DD-RSH-CAM run on ordered Sc0.125Al0.875N [#8], Be(Al), atomically ordered alloy, substitution at the 2a Wyckoff site, 4 neighbouring N atoms, average site–N distance 1.91 Å finished: distance of the Be atom from the lattice site, charge +1 = 0.64 angstrom